First-principles data

[r²SCAN] YIn2Pb (P4/mmm, tetragonal): bulk modulus = 58 GPa
[r²SCAN] Rh3AuZn4 (Pmmm): bulk modulus = 181 GPa